Calculated properties

Crystal	Symmetry	Case	Theory	M_tot per cell [Bohr magnetons]
In2Mn2O7	Fd-3m	neutral Mn interstitial, 44-atom cell	PBE	27